Simulation summary

| crystal | symmetry | system | method | remark | result |
|---|---|---|---|---|---|
| alpha-Al<sub>2</sub>O<sub>3</sub> | - | complex of a Hf dopant on an Al site and the Al vacancy (Hf<sub>Al</sub>–V<sub>Al</sub>), charge +1, spin 3/2, about C1 symmetry, nucleus: O with 3 Al at 1.87 to 1.95 Å, with the most spin | PBEsol on HSE06 geometries | the ground state is unsure | isotropic ¹⁷O hyperfine constant A<sub>iso</sub> -9.02 MHz; axial component of the ¹⁷O hyperfine tensor, (A∥ − A<sub>iso</sub>)/2 -31.9 MHz; electric quadrupole interaction constant eQV_zz/h of O-17 -9.37 MHz; Voronoi atomic spin population ρ 0.636 electrons |
| HfO<sub>2</sub> | Pca2<sub>1</sub> | Ta dopant on a Hf site (Ta<sub>Hf</sub>), charge 0, spin 1/2, about C1 symmetry, nucleus: O with 2 Hf at 2.04 to 2.15 Å and 1 Ta at 2.10 Å, 2.1 Å from the atom with the most spin | PBEsol on HSE06 geometries | the electron may be partly the host's own | isotropic ¹⁷O hyperfine constant A<sub>iso</sub> 3.65 MHz; axial component of the ¹⁷O hyperfine tensor, (A∥ − A<sub>iso</sub>)/2 -1.58 MHz; electric quadrupole interaction constant eQV_zz/h of O-17 1.96 MHz; Voronoi atomic spin population ρ 0.024 electrons |
| m-ZrO<sub>2</sub> | - | Ag dopant on a Zr site (Ag<sub>Zr</sub>), charge 0, spin 1/2, about C1 symmetry, nucleus: O with 2 Zr at 2.08 to 2.12 Å and 1 O at 2.36 Å, with the most spin | r²SCAN on HSE06 geometries | a lower, rearranged state exists; in a test radical the isotropic part was over 25% off the all-electron value | isotropic ¹⁷O hyperfine constant A<sub>iso</sub> -87.4 MHz; axial component of the ¹⁷O hyperfine tensor, (A∥ − A<sub>iso</sub>)/2 -111 MHz |
| alpha-quartz SiO<sub>2</sub> | - | complex of a F dopant on an O site and a S dopant on an O site (F<sub>O</sub>–S<sub>O</sub>), charge 0, spin 1/2, about C1 symmetry, nucleus: O with 2 Si at 1.62 Å, 3.3 Å from the atom with the most spin | PBEsol on HSE06 geometries | this charge is never the stable one | isotropic ¹⁷O hyperfine constant A<sub>iso</sub> -8.12 MHz; axial component of the ¹⁷O hyperfine tensor, (A∥ − A<sub>iso</sub>)/2 -1.12 MHz; electric quadrupole interaction constant eQV_zz/h of O-17 -5.10 MHz; Voronoi atomic spin population ρ 0.016 electrons |
| MgO | - | complex of a Ga dopant on a Mg site and a Ti dopant on a Mg site (Ga<sub>Mg</sub>–Ti<sub>Mg</sub>), charge -1, spin 1, about C2v symmetry, nucleus: O with 5 Mg at 1.97 to 2.15 Å, 3.63 Å from the atom with the most spin, mean of 2 alike | DD-PBE0 on HSE06 geometries | - | isotropic ¹⁷O hyperfine constant A<sub>iso</sub> 0.82 MHz; axial component of the ¹⁷O hyperfine tensor, (A∥ − A<sub>iso</sub>)/2 -0.67 MHz; electric quadrupole interaction constant eQV_zz/h of O-17 0.92 MHz; Voronoi atomic spin population ρ 0.002 electrons |